- ordered W0.5Mo0.5O3 (space group P4cc): DFT (LDA) conduction-band effective mass 0.22 mₑ
- InGa4Al3N8 (space group Cm), +2% uniaxial strain along [001]: DFT-PBE conduction-band effective mass 0.19 mₑ
- beta-Mg2P2O7 (space group C2/m): DFT (r2SCAN) conduction-band effective mass 0.47 mₑ
- Sn2GeSiO8 (space group I-4): DFT-PBE conduction-band effective mass 0.16 mₑ
- ordered In0.5Al0.5Sb (space group P-4m2), +1% uniaxial strain along [100], other dimensions held: DFT-PBE (remark: doubtful: the gap is so narrow that the bands may be inverted) conduction-band effective mass 0.02 mₑ
- Cs6ZnSnS6 (space group Cm): DFT-PBE conduction-band effective mass 0.46 mₑ
- cubic potassium cadmium fluoride (space group Pm-3m), at 6 GPa: DFT-PBEsol conduction-band effective mass 0.45 mₑ
- BiSc3Se3Te3, sheet: DFT (r2SCAN) conduction-band effective mass 0.86 mₑ
- Mg2ZnO3 (space group Immm): DFT-PBEsol conduction-band effective mass 0.29 mₑ
- CdHgZnTe3 (space group Imm2): DFT-PBE conduction-band effective mass 0.04 mₑ
- RuO4 (space group C2/c), at 8 GPa: rev-vdW-DF2 conduction-band effective mass 1.72 mₑ
- Ba2HfPbO6 (space group P4/mmm): DFT-PBEsol conduction-band effective mass 0.19 mₑ
- M'-YTaO4 (space group P2/c), at 2.5 GPa: BLYP conduction-band effective mass 1.87 mₑ
- Sc2In3AlN6 (space group Pm), +2% uniaxial strain along [100], other dimensions held: DFT-PBEsol conduction-band effective mass 0.25 mₑ
- CdBe3SSe3 (space group R3m): GLLB-SC (remark: doubtful: the result may have an error that comes from the set-up or the analysis) conduction-band effective mass 0.42 mₑ
- Sr2HfTiO6 (space group P4/mmm): DFT-PBE conduction-band effective mass 0.67 mₑ
- GaY2H9 (space group P-3m1): DFT-PBE conduction-band effective mass 0.86 mₑ
- KLaTi2O6 (space group P4/mmm), +1.2% shear strain between [100] and [001]: TPSS (remark: doubtful) conduction-band effective mass 0.61 mₑ
- silicon carbide (space group P-6m2), +2% uniaxial strain along [1-100], other dimensions held: DFT-PBEsol conduction-band effective mass 0.39 mₑ; vs experiment: unstrained SiC (α, wurtzite, P63mc): electron mass = 0.6 m_e
- SnSiO3 (space group Pm-3m): revPBE conduction-band effective mass 0.29 mₑ
- Hf3PtS8 (space group P2/m): GLLB-SC conduction-band effective mass 0.79 mₑ
- LiICl2 (space group R-3m): DFT (LDA) conduction-band effective mass 1.17 mₑ
- elpasolite CLYC (space group Fm-3m): DFT (r2SCAN) conduction-band effective mass 1.41 mₑ
- YTlOSe (space group Pmm2): DFT-PBE conduction-band effective mass 0.45 mₑ